First-principles data

formula & case & functional & remark & Hill bulk modulus [GPa] & Hill shear modulus [GPa] \\
\hline
HfO$_{2}$, tetragonal, S.G. P42/nmc, cation sites 6.25% Al and 6.25% Ta & stress-free, one quasi-random Hf28Al2Ta2O64 cell & r²SCAN+rVV10 & not checked against measurements; the tetragonal cell is distorted, and is tetragonal only on average & 140 & 55 \\